| formula | space group | system | method | remark | result |
|---|---|---|---|---|---|
| Li2IrGa | F-43m, cubic | r²SCAN geometry | LAK + Boltzmann transport with a constant mean free path | not checked against measurements | transverse orbital magnetoresistance Δρ/ρ at Bλ = 100 T nm (averaged over three axes) 0.55 %; transverse orbital magnetoresistance Δρ/ρ at Bλ = 1000 T nm (averaged over three axes) 20 %; longitudinal orbital MR (three-axis average, field × mean free path = 100 T nm) 0.23 %; longitudinal orbital MR (three-axis average, field × mean free path = 1000 T nm) 5.3 % |
| Si(100)-(2×1):F with one F on each dimer atom | - | etch step (*Ge)2SiF2 + F(g) → (*Ge)SiF3 + *Ge• (F• breaking the Si-Ge back bond, from the Si side; once the site has reacted with 1 F2; Ge in place of three of the site's Si neighbours), surface unit cell of 1.18 nm² | r²SCAN+rVV10 | the path was followed in a higher electronic state | change in zero-point energy from the separated reactants to the product 0.07 eV |
| the gas-phase reaction HfCl3(OH) → HfCl2(OH) + Cl | - | - | ωB97M-V//PBE0-D3(BJ) | not checked against measurements | BDE_298 508.5 kJ/mol; reaction Gibbs free energy at 298 K and 1 bar 467 kJ/mol; reaction Gibbs free energy at 500 K and 1 bar 439 kJ/mol; reaction Gibbs free energy at 700 K and 1 bar 411 kJ/mol |
| W(110) with one top-layer W atom replaced by Mo | - | - | RPBE on rescaled rev-vdW-DF2 geometries | the same calculation in rev-vdW-DF2 missed its lab check on pure metals | substitution energy E_sub (Mo on the W site, elemental solid reference states) -0.18 eV; energy of the impurity at this site relative to the same kind of site 4.4 Å deep (negative means more stable here) -0.15 eV |
| InGaZnO4 (amorphous, quench rate = 270 K/ps) | - | In atom (bonded to 6 O; 2.69 Å from the defect) at interstitial H (charge -1; as a hydroxyl; nearest metals Zn at 2.5 Å, In at 2.7 Å, Ga at 2.9 Å, In at 3.0 Å and In at 3.0 Å) | r2SCAN | such values missed their lab check, which had only other elements; a learned potential made the glass; it may ionize in a larger cell; metals trap two of the electrons, and in HSE06 such forms are almost never as stable as charge +1 | nuclear quadrupole interaction constant C_Q(¹¹⁵In) 98 MHz; quadrupolar asymmetry parameter ηQ 0.48 |
| reaction 7/6 [Al(N(CH3)2)3]2(g) + TiCl4(g) → TiAl(s) + 4/3 AlCl3(g) + 7/2 HN(CH3)2(g) + 7/2 CH3NCH2(g) | - | - | optB88-vdW//rev-vdW-DF2 | this method missed its lab check, putting depositions too far uphill | reaction energy (electronic) 8.67 eV; Gibbs reaction energy at 200 °C, all gases at 1 bar each 3.22 eV; Gibbs reaction energy at 300 °C, all gases at 1 bar each 2.18 eV; Gibbs reaction energy at 400 °C, all gases at 1 bar each 1.15 eV |
| gaseous Bi(NH2)2 | - | name: diamidobismuth | ωB97X-D3(BJ) | - | Bi–N distance (center to ligand) 2.123 Å; N–Bi–N angle 88 deg |
| AlCl3 adsorbed on fluorinated anatase TiO2(101), with 5.2 terminal F and 5.2 bridging F per nm² | - | non-dissociative adsorption, θ = 0.86 nm⁻² | RPBE-D3//r²SCAN+rVV10 | not checked against measurements | ΔE_ads relative to ½ Al2Cl6(g) -0.20 eV |
| the gas-phase reaction ReO3I → ReO3 + I | - | - | ωB97M-V//PBE0-D3(BJ) | - | BDE_298 256.0 kJ/mol; reaction Gibbs free energy at 298 K and 1 bar 215 kJ/mol; reaction Gibbs free energy at 500 K and 1 bar 187 kJ/mol; reaction Gibbs free energy at 700 K and 1 bar 159 kJ/mol |
| elementary step CH2C(O)O* + * → CHC(O)O* + H* on Mo(110) | - | - | rev-vdW-DF2 | - | TS C···H distance (bond cleavage) 1.62 Å; TS imaginary mode frequency with a frozen slab (absolute value) 1015 cm-1; q_Bader(ads) at the TS -1.49 e; zero-point energy correction to the forward activation energy -0.21 eV |
| the gas-phase dissociative electron attachment e⁻ + MnCl(CO)3 → Mn(CO)3⁻ + Cl | - | - | PBE0-D3(BJ)//ωB97X-D3(BJ) | not checked against measurements; the double hybrid and the other functionals disagree; a ground state's spin is unsure | Eth (thermochemical, 0 K) 2.57 eV |
| non-crystalline In–Ga–Zn oxide with [In]:[Ga]:[Zn] = 5:1:6 | - | In atom (bonded to 5 O at 2.10 to 2.25 Å), defect-free quenched configuration #2 | HSE06 on r²SCAN geometries | such values missed their lab check, which had only other elements; a learned potential made the glass; the sign means little, as η is near 1 | nuclear quadrupole interaction constant C_Q(¹¹⁵In) -231 MHz |
| IrF⁻ + CO⁺ ion-pair channel of gas-phase IrF(CO) under electron impact | - | - | PBE0-D3(BJ)//ωB97X-D3(BJ) | not checked against measurements | Eth (thermochemical, 0 K) 15.31 eV |
| (Al, Ce)-codoped Pbcn HfO2 with 12.5% Al and 6.25% Ce on the cation sublattice and 3.12% compensating vacancies on the O sublattice | - | cell and ions relaxed to zero stress, single Hf26Al4Ce2O62 SQS cell | r²SCAN+rVV10 | - | Bader charge of Al (average) 2.59 e; Bader charge of Hf (average) 2.73 e; Bader charge of Ce (average) 2.42 e; Bader charge of O (average) -1.39 e |
| Ti at the Σ11 (113)[1-10] symmetric tilt grain boundary in fcc Ir | - | occupying Ir lattice sites, 2.72 solutes per nm² | LAK + Landauer transport | the same calculation in r2SCAN missed its lab check on pure metals' clean boundaries; the solute hardly binds there; the solute's site lies off the boundary plane; may not be converged | change in specific resistance relative to the clean grain boundary 0.193 fΩ m²; RA 0.491 fΩ m²; mean probability of electron backscattering at the interface 49.7 %; Landauer–Büttiker conductance per unit area 1.010 ×10¹⁵ S/m² |
| gaseous Mg(OH) | - | name: hydroxomagnesium | binary-encounter-Bethe (BEB) theory on Hartree-Fock orbitals with an ωB97M-V threshold | not checked against measurements | maximum total electron-impact ionization cross section 5.05 Å²; electron energy E_max at peak ionization cross section 58 eV |